1. Zn3Al2O6 (space group R3m): HSE06 calculated minimum direct energy gap 3.50 eV